LAK on r²SCAN geometries gives AlAs (F-43m) with S on 1.56% of the As sites (3.4×10²⁰ cm⁻³) (periodic array of neutral dopants, at the undoped r2SCAN lattice, no spin-orbit coupling) (remark: not checked against measurements) a ratio of doped to pristine band group velocity at the Fermi level, with supercell folding corrected for of 1, a band-unfolding weight on the Fermi surface of 95 %, a relative S weight in the band's Fermi-surface states of 2.5 % and a projection of the pristine host band onto the atom the dopant replaces, at the Fermi surface of 0.7 %.

TASK on r²SCAN geometries predicts that Ge (Fd-3m) with Zn on 0.781% of the Ge sites (3.4×10²⁰ cm⁻³) (periodic array of neutral dopants, at the undoped r2SCAN lattice, no spin-orbit coupling, conduction band edge taken at L) (remark: not checked against measurements; the mass is rough, as the band is strongly mixed) has a ratio of doped to pristine band group velocity at the Fermi level, with supercell folding corrected for of 0.94.

TASK on r²SCAN geometries gives crystalline InGaZnO4 (R3m) containing 7.7×10²⁰ cm⁻³ of substitutional Tl on 6.25% of the Ga positions (Ga and Zn on separate crystal planes, periodically arranged neutral dopants, cell fixed to the undoped r2SCAN one, spin-orbit interaction omitted) (remark: not checked against measurements) a conduction-band velocity normalised to the undoped value, after correction for supercell folding, at the energy to which one electron per dopant would fill the band of 0.89, a conduction-band spectral weight after unfolding, at the energy one electron per impurity atom would reach of 57 %, a fraction of conduction-band weight on thallium at the level one electron per dopant would fill to of 25 % and a projection of the pristine host conduction band onto the atom the dopant replaces, at the Fermi energy assuming one electron per dopant of 1.1 %.

LAK on r²SCAN geometries gives Be-doped GaAlAs2 (P-4m2, 6.25% of Al sites substituted, 6.8×10²⁰ cm⁻³) (ordered alloy, periodically repeated neutral dopants, lattice constants fixed at the undoped r2SCAN values, no SOC) (remark: not checked against measurements) a ratio of doped to pristine band group velocity at the Fermi level, with supercell folding corrected for of 1, a band-unfolding weight on the Fermi surface of 98 %, a relative Be weight in the band's Fermi-surface states of 1.0 % and a projection of the pristine host band onto the atom the dopant replaces, at the Fermi surface of 0.5 %.

r2SCAN predicts that AlP (F-43m) with a substitutional carbon concentration of 1.5×10²¹ cm⁻³ (6.25% of the aluminum sublattice) (neutral dopants arranged periodically, fixed undoped r2SCAN cell, without spin-orbit interaction) (remark: not checked against measurements) has a conduction-band velocity normalised to the undoped value, after correction for supercell folding, at the energy to which one electron per dopant would fill the band of 0.82, a conduction-band spectral weight after unfolding, at the energy one electron per impurity atom would reach of 64 %, a fraction of conduction-band weight on carbon at the level one electron per dopant would fill to of 13 % and a projection of the pristine host conduction band onto the atom the dopant replaces, at the Fermi energy assuming one electron per dopant of 3.6 %.

LAK on r²SCAN geometries gives ZnO (hexagonal, P63mc) with 2.78% Mn occupancy on the Zn site (1.2×10²¹ cm⁻³) (neutral dopants arranged periodically, fixed undoped r2SCAN cell, without spin-orbit interaction) (remark: not checked against measurements) a conduction-band velocity normalised to the undoped value, after correction for supercell folding, at the energy to which one electron per dopant would fill the band of 1, a conduction-band spectral weight after unfolding, at the energy one electron per impurity atom would reach of 99 %, a fraction of conduction-band weight on manganese at the level one electron per dopant would fill to of 1.1 % and a projection of the pristine host conduction band onto the atom the dopant replaces, at the Fermi energy assuming one electron per dopant of 1.2 %.

LAK on r²SCAN geometries predicts that In2O3:Re (Ia-3, [Re] = 9.5×10²⁰ cm⁻³, 3.12% of In sites) (dopants: neutral and periodic, site neighbors: 6 O, lattice: undoped r2SCAN, site symmetry: -3, SOC: off) (remark: not checked against measurements) has a ratio of doped to pristine band group velocity at the Fermi level, with supercell folding corrected for of 0.97, a band-unfolding weight on the Fermi surface of 97 %, a relative Re weight in the band's Fermi-surface states of 1.8 % and a projection of the pristine host band onto the atom the dopant replaces, at the Fermi surface of 1.8 %.

r2SCAN gives GaP (F-43m) with a substitutional zinc concentration of 1.5×10²¹ cm⁻³ (6.25% of the gallium sublattice) (neutral dopants arranged periodically, fixed undoped r2SCAN cell, without spin-orbit interaction) (remark: not checked against measurements) a ratio of doped to pristine band group velocity at the Fermi level, with supercell folding corrected for of 0.99, a band-unfolding weight on the Fermi surface of 86 %, a relative Zn weight in the band's Fermi-surface states of 4.8 % and a projection of the pristine host band onto the atom the dopant replaces, at the Fermi surface of 1.8 %.

HSE06 on r²SCAN geometries predicts that SiGe (F-43m) with Mn on 3.12% of the Si sites (7.3×10²⁰ cm⁻³) (ordered alloy, periodic array of neutral dopants, at the undoped r2SCAN lattice, no spin-orbit coupling) (remark: not checked against measurements) has a conduction-band velocity normalised to the undoped value, after correction for supercell folding, at the energy to which one electron per dopant would fill the band of 0.98, a conduction-band spectral weight after unfolding, at the energy one electron per impurity atom would reach of 92 %, a fraction of conduction-band weight on manganese at the level one electron per dopant would fill to of 3.5 % and a projection of the pristine host conduction band onto the atom the dopant replaces, at the Fermi energy assuming one electron per dopant of 1.5 %.

HSE06 on r²SCAN geometries predicts that C-doped AlSb (F-43m, 5.4×10²⁰ cm⁻³, 3.12% of Sb sites substituted) (neutral dopants in a periodic supercell, lattice constants fixed at the undoped r2SCAN+rVV10 values, without SOC) (remark: not checked against measurements) has a ratio of doped to pristine band group velocity at the Fermi level, with supercell folding corrected for of 0.99, a band-unfolding weight on the Fermi surface of 86 %, a relative C weight in the band's Fermi-surface states of 0.4 % and a projection of the pristine host band onto the atom the dopant replaces, at the Fermi surface of 2.7 %.

r2SCAN predicts that cubic SrTiO3 (Pm-3m) with W on 6.25% of the Ti sites (1.0×10²¹ cm⁻³) (periodic array of neutral dopants, at the undoped r2SCAN lattice, no spin-orbit coupling) (remark: not checked against measurements) has a ratio of doped to pristine band group velocity at the Fermi level, with supercell folding corrected for of 1.02, a band-unfolding weight on the Fermi surface of 75 %, a relative W weight in the band's Fermi-surface states of 8.5 % and a projection of the pristine host band onto the atom the dopant replaces, at the Fermi surface of 6.1 %.

LAK on r²SCAN geometries predicts that MgZnO2 (Pmc21) with Ce on 12.5% of the Mg sites (2.6×10²¹ cm⁻³) (ordered alloy, periodic array of neutral dopants, at the undoped r2SCAN lattice, no spin-orbit coupling) (remark: not checked against measurements; the mass is rough, as the band is strongly mixed) has a ratio of doped to pristine band group velocity at the Fermi level, with supercell folding corrected for of 0.83.

r2SCAN gives BP (F-43m) with a substitutional selenium concentration of 2.7×10²¹ cm⁻³ (6.25% of the phosphorus sublattice) (neutral dopants arranged periodically, fixed undoped r2SCAN cell, without spin-orbit interaction) (remark: not checked against measurements) a ratio of doped to pristine band group velocity at the Fermi level, with supercell folding corrected for of 0.98, a band-unfolding weight on the Fermi surface of 91 %, a relative Se weight in the band's Fermi-surface states of 6.9 % and a projection of the pristine host band onto the atom the dopant replaces, at the Fermi surface of 3.9 %.

TASK on r²SCAN geometries gives cubic ZnS (F-43m) doped with Br on 1.56% of the S sites (4.0×10²⁰ cm⁻³) (neutral dopants arranged periodically, fixed undoped r2SCAN cell, without spin-orbit interaction) (remark: not checked against measurements) a ratio of doped to pristine band group velocity at the Fermi level, with supercell folding corrected for of 0.99, a band-unfolding weight on the Fermi surface of 96 %, a relative Br weight in the band's Fermi-surface states of 1.0 % and a projection of the pristine host band onto the atom the dopant replaces, at the Fermi surface of 0.9 %.

TASK on r²SCAN geometries gives BP (F-43m) with a substitutional carbon concentration of 2.7×10²¹ cm⁻³ (6.25% of the boron sublattice) (neutral dopants arranged periodically, fixed undoped r2SCAN cell, without spin-orbit interaction) (remark: not checked against measurements) a ratio of doped to pristine band group velocity at the Fermi level, with supercell folding corrected for of 0.97, a band-unfolding weight on the Fermi surface of 80 %, a relative C weight in the band's Fermi-surface states of 7.6 % and a projection of the pristine host band onto the atom the dopant replaces, at the Fermi surface of 2.3 %.

TASK on r²SCAN geometries gives beryllium-doped P6₃mc ZnO with 1.39% substitution on the zinc sublattice (5.9×10²⁰ dopant atoms/cm³) (neutral dopants arranged periodically, fixed undoped r2SCAN cell, without spin-orbit interaction) (remark: not checked against measurements) a conduction-band velocity normalised to the undoped value, after correction for supercell folding, at the energy to which one electron per dopant would fill the band of 0.99, a conduction-band spectral weight after unfolding, at the energy one electron per impurity atom would reach of 99 %, a fraction of conduction-band weight on beryllium at the level one electron per dopant would fill to of 0.2 % and a projection of the pristine host conduction band onto the atom the dopant replaces, at the Fermi energy assuming one electron per dopant of 0.7 %.

r2SCAN predicts that α-Ga2O3 (R-3c) with Ti on 3.12% of the Ga sites (1.3×10²¹ cm⁻³) (periodic array of neutral dopants, at the undoped r2SCAN lattice, site symmetry 1, no spin-orbit coupling) (remark: not checked against measurements; another form is close in energy, and other methods may prefer it; dopant states pin the Fermi level, so the carrier count is an estimate) has a conduction-band velocity normalised to the undoped value, after correction for supercell folding, at the energy to which one electron per dopant would fill the band of 0.94, a conduction-band spectral weight after unfolding, at the energy one electron per impurity atom would reach of 86 %, a fraction of conduction-band weight on titanium at the level one electron per dopant would fill to of 6.8 % and a projection of the pristine host conduction band onto the atom the dopant replaces, at the Fermi energy assuming one electron per dopant of 1.6 %.

HSE06 on r²SCAN geometries predicts that GaN (hexagonal, P63mc) with 2.78% Mn occupancy on the Ga site (1.2×10²¹ cm⁻³) (neutral dopants in a periodic supercell, lattice constants fixed at the undoped r2SCAN values, 3m site symmetry, without SOC) (remark: not checked against measurements) has a conduction-band velocity normalised to the undoped value, after correction for supercell folding, at the energy to which one electron per dopant would fill the band of 0.97, a conduction-band spectral weight after unfolding, at the energy one electron per impurity atom would reach of 95 %, a fraction of conduction-band weight on manganese at the level one electron per dopant would fill to of 3.0 % and a projection of the pristine host conduction band onto the atom the dopant replaces, at the Fermi energy assuming one electron per dopant of 1.0 %.

LAK on r²SCAN geometries gives AlP (F-43m) with a substitutional magnesium concentration of 1.5×10²¹ cm⁻³ (6.25% of the aluminum sublattice) (neutral dopants arranged periodically, fixed undoped r2SCAN cell, without spin-orbit interaction) (remark: not checked against measurements) a ratio of doped to pristine band group velocity at the Fermi level, with supercell folding corrected for of 0.90, a band-unfolding weight on the Fermi surface of 70 %, a relative Mg weight in the band's Fermi-surface states of 1.9 % and a projection of the pristine host band onto the atom the dopant replaces, at the Fermi surface of 1.1 %.

LAK on r²SCAN geometries predicts that S-doped BAs (F-43m, 5.7×10²⁰ cm⁻³, 1.56% of As sites substituted) (neutral dopants arranged periodically, fixed undoped r2SCAN cell, without spin-orbit interaction) (remark: not checked against measurements) has a ratio of doped to pristine band group velocity at the Fermi level, with supercell folding corrected for of 0.93, a band-unfolding weight on the Fermi surface of 80 %, a relative S weight in the band's Fermi-surface states of 6.8 % and a projection of the pristine host band onto the atom the dopant replaces, at the Fermi surface of 0.9 %.

HSE06 on r²SCAN geometries gives Si-doped GaAlAs2 (P-4m2, 3.12% of As sites substituted, 6.8×10²⁰ cm⁻³) (ordered alloy, periodically repeated neutral dopants, lattice constants fixed at the undoped r2SCAN values, no SOC) (remark: not checked against measurements) a ratio of doped to pristine band group velocity at the Fermi level, with supercell folding corrected for of 0.97, a band-unfolding weight on the Fermi surface of 88 %, a relative Si weight in the band's Fermi-surface states of 6.4 % and a projection of the pristine host band onto the atom the dopant replaces, at the Fermi surface of 2.4 %.

LAK on r²SCAN geometries predicts that Al-doped InAs (F-43m, 2.8×10²⁰ cm⁻³, 1.56% of In sites substituted) (neutral dopants in a periodic supercell, lattice constants fixed at the undoped r2SCAN+rVV10 values, without SOC) (remark: not checked against measurements) has a conduction-band velocity normalised to the undoped value, after correction for supercell folding, at the energy to which one electron per dopant would fill the band of 1, a conduction-band spectral weight after unfolding, at the energy one electron per impurity atom would reach of 100 %, a fraction of conduction-band weight on aluminum at the level one electron per dopant would fill to of 0.6 % and a projection of the pristine host conduction band onto the atom the dopant replaces, at the Fermi energy assuming one electron per dopant of 0.9 %.

TASK on r²SCAN geometries gives Cd-doped AlSb (F-43m, 5.4×10²⁰ cm⁻³, 3.12% of Al sites substituted) (neutral dopants in a periodic supercell, lattice constants fixed at the undoped r2SCAN+rVV10 values, without SOC) (remark: not checked against measurements) a ratio of doped to pristine band group velocity at the Fermi level, with supercell folding corrected for of 0.97, a band-unfolding weight on the Fermi surface of 80 %, a relative Cd weight in the band's Fermi-surface states of 3.5 % and a projection of the pristine host band onto the atom the dopant replaces, at the Fermi surface of 0.4 %.

LAK on r²SCAN geometries gives ZnTe (F-43m) with Cl on 3.12% of the Te sites (5.6×10²⁰ cm⁻³) (periodic array of neutral dopants, at the undoped r2SCAN+rVV10 lattice, no spin-orbit coupling) (remark: not checked against measurements; its carriers are neither clearly free nor bound) a conduction-band velocity normalised to the undoped value, after correction for supercell folding, at the energy to which one electron per dopant would fill the band of 0.97, a conduction-band spectral weight after unfolding, at the energy one electron per impurity atom would reach of 92 %, a fraction of conduction-band weight on chlorine at the level one electron per dopant would fill to of 3.2 % and a projection of the pristine host conduction band onto the atom the dopant replaces, at the Fermi energy assuming one electron per dopant of 1.4 %.